Simulation summary

When diffusion of the pair of substitutional Si and a vacancy on Al sites along the Σ5 (310)[001] symmetric tilt grain boundary in L12 Al3Sc is calculated with RPBE (remark: not checked against measurements), the segregation energy from the same defect in bulk Al3Sc (negative if bound) is -1.39 eV.